DFT results

| Compound | Space group | Method | Formation enthalpy [eV per atom] |
|---|---|---|---|
| CeB2C | R-3m | r²SCAN | -0.60 |
| As1 C1 Ti3 | Cmcm | r²SCAN | -1.03 |
| Ba1 O12 Si4 Sr3 | C2 | r²SCAN | -3.19 |
| Al1 P3 Si1 | Pnma | r²SCAN | -0.38 |